DFT results

Formula & Space group & Method & Result \\
\hline
DyOsB$_2$ (dysprosium osmium boride) & Pnma & r²SCAN & ⟨q$_{Bader}$⟩(Dy) 1.57 e; ⟨q$_{Bader}$⟩(Os) -0.52 e; ⟨q$_{Bader}$⟩(B) -0.52 e \\
intermetallic TiPdAg & P4/nmm & r²SCAN & reflection dip wavelength λ$_{dip}$ 400 nm; reflectance at the local minimum of the reflection spectrum 38 % \\
monoclinic UPb2K3Se6 & C2/m & r2SCAN+rVV10 & ΔE$_f$ -1.27 eV atom⁻¹ \\
intermetallic Ca$_5$Pt$_2$ & C2/c & r²SCAN & DOS(E$_F$) 0.53 per eV per atom \\